Simulation summary

substrate-free HfO₂ film with a thickness of 6 cation layers, cut parallel to the (100) plane of the polar Pca21 crystal, c-polar, 1×2 surface cell (51 Å²), clean faces, 1 La_Hf + 1 F_O, both at the second cation layer by r²SCAN+rVV10 (remark: not checked against measurements) => shortest d(La–F) 2.36 Å, change in bond vectors far from the dopant atoms (mean) 0.02 Å